{"compound": "tetragonal Zn2Pd5Mg", "space_group": "I4/mmm", "system": "Zn_{Mg}×, supercell of 32 atoms", "method": "HSE12s", "N(E) within ~0.4 eV of E_F [states/eV per atom]": 0.171}
{"compound": "tetragonal AuTiZr2", "space_group": "P4/mmm", "system": "(110) facet, film 4.4 angstroms in thickness", "method": "PBEsol", "N(E) within ~0.2 eV of E_F [states/eV per atom]": 1.485}